First-principles data

Within r²SCAN, the Sc-Ni compound Sc7Ni3 (P63mc) is found to have a formation energy of -0.26 eV per atom.

Within r²SCAN, the Cu-Ag-Au compound CuAg2Au6 (C2/m) is found to have a formation energy of -0.04 eV per atom.

the Sr-Ag-Au compound Sr4Ag3Au (Pmm2) was studied in r²SCAN, where its formation energy equals -0.42 eV per atom.

Within r²SCAN, francium beryllium oxide (Fr6Be8O11) (P-1) is found to have a formation energy of -2.29 eV per atom.

Within r²SCAN, the V-Mn-Fe compound V3MnFe2 (P4/mmm) is found to have a formation energy of -0.12 eV per atom.

Within r2SCAN+rVV10, barium bismuth arsenide (Ba3BiAs4) (Immm) is found to have a formation energy of -1.02 eV per atom.

Within r²SCAN, the Y-Co-Ga compound Y3Co2Ga (P4/mmm) is found to have a formation energy of -0.31 eV per atom.

yttrium nickel germanide (Y11Ni4Ge6) (C2/m) was studied in r²SCAN, where its formation energy equals -0.81 eV per atom.

Na3Pm2(BO3)3 (Amm2) was studied in r²SCAN, where its formation energy equals -2.86 eV per atom.

Within r²SCAN, TlVTeO6 (P312) is found to have a formation energy of -1.55 eV per atom.

Within r2SCAN+rVV10, rubidium europium bismuth antimonide (Rb2Eu2BiSb) (P4mm) is found to have a formation energy of -0.86 eV per atom.

NbC2H6SeCl5 (Cmc21) was studied in r2SCAN+rVV10, where its formation energy equals -0.74 eV per atom.

Within r²SCAN, sodium lead neptunium sulfide (Na3Pb2NpS6) (C2/m) is found to have a formation energy of -1.25 eV per atom.

PdGeRuO6 (P42nm) was studied in r²SCAN, where its formation energy equals -1.15 eV per atom.

Within r2SCAN+U, magnesium aluminum vanadium oxide (MgAl4VO8) (R3m) is found to have a formation energy of -3.12 eV per atom.

Within r²SCAN, nickel aluminum boride (Ni6Al2B) (Fm-3m) is found to have a formation energy of -0.45 eV per atom.

Within r²SCAN, thulium palladium germanide (TmPdGe) (Imm2) is found to have a formation energy of -1.05 eV per atom.

Within r²SCAN, K2Pd3PaS6 (Fmmm) is found to have a formation energy of -1.17 eV per atom.

Within r²SCAN, europium technetium oxide (Eu2Tc2O7) (Fd-3m) is found to have a formation energy of -2.46 eV per atom.

the Ca-Cu-Zn compound Ca3Cu4Zn2 (C2/m) was studied in r²SCAN, where its formation energy equals -0.14 eV per atom.

LaIrAl (Pbcm) was studied in r²SCAN, where its formation energy equals -0.88 eV per atom.

Within r2SCAN+U, silver copper manganese oxide (Ag2CuMnO4) (P2/m) is found to have a formation energy of -0.98 eV per atom.

Within r²SCAN, Cu6CmO8Cl (Fm-3m) is found to have a formation energy of -1.21 eV per atom.

the Co-Rh compound CoRh8 (I4/mmm) was studied in r²SCAN, where its formation energy equals 0.03 eV per atom.

Within r²SCAN, the Hf-Nb-Sn compound Hf3Nb3Sn2 (R32) is found to have a formation energy of -0.21 eV per atom.

potassium nickel fluoride (K2Ni3F8) (C2/m) was studied in r2SCAN+U, where its formation energy equals -2.53 eV per atom.

the Ni-Cu-Al compound Ni6CuAl3 (P21/m) was studied in r²SCAN, where its formation energy equals -0.41 eV per atom.

CeNi9Si2 (I41/amd) was studied in r²SCAN, where its formation energy equals -0.45 eV per atom.

Within r²SCAN, manganese iron copper nitride (MnFe2CuN) (P4/mmm) is found to have a formation energy of -0.11 eV per atom.

CaPdBi2 (P4/nmm) was studied in r2SCAN+rVV10, where its formation energy equals -0.61 eV per atom.

TiAl3-type TaGa3 was studied in r²SCAN, where its formation energy equals -0.20 eV per atom.

Within r²SCAN, zirconium titanium indium nitride (Zr2Ti4In3N3) (C2/c) is found to have a formation energy of -1.20 eV per atom.